DFT results

Crystal  Case  Theory  Remark  Result
amorphous Al2O3 with 7.2 OH per nm²  inhibitor layer of (dimethylamino)dimethyl(octyl)silane (bound by SiMe2(nOct)(NMe2) + H* → SiC10H23* + C2H7N), 1.11 nm² cell, 0.9 molecules per nm²  r2SCAN+rVV10  one patch of a glass that a learned potential made; the slab has a lower form  HOMO level of the slab relative to vacuum -6.53 eV; slab CBM position on the absolute (vacuum) energy scale -2.11 eV
clean monoclinic HfO2(-111) surface  C atom (bonded to 3 H and C; 2.2 Å above the adsorbate-free surface's top heavy atom; one of 2 alike) of intact adsorbed GaEt3, coverage 0.76 per nm²  HSE06 ΔSCF on r2SCAN+rVV10 geometries  not checked against measurements  C 1s BE shift from TEGa vapor (reference atom: C bonded to 3 H and C) -1.06 eV
clean Cu(111)  reaction HfCp(NMe2)3 → C11H22HfN3* + H* (by C-H scission; HfCp(NMe2)3 = (cyclopentadienyl)tris(dimethylamido)hafnium) at a full inhibitor layer of 1,2,4-triazole (bound by triazole → C2H2N3* + ½ H2; 5.4 per nm²), 1.48 nm² cell  r2SCAN+rVV10  not checked against measurements; an unconfirmed saddle; the inhibitors move aside, over an unknown barrier  E_TS − E(separated reactants) -0.01 eV; barrier height measured from the adsorbed state 1.31 eV; ΔE‡ shift of the TS level by the inhibitor (inhibited − uninhibited, best site on each) 0.64 eV
Al-doped 4H-SiC (P6₃mc, 1.56% of Si sites substituted, 7.6×10²⁰ cm⁻³)  periodic array of neutral dopants, site beside 4 C (hexagonal), at the undoped r2SCAN lattice, site symmetry 3m, no spin-orbit coupling  HSE06 on r2SCAN geometries  this method missed its lab check; another form is close in energy, and other methods may prefer it  calculated Δ(E_C − E_V) on doping for the host-like band edges -0.068 eV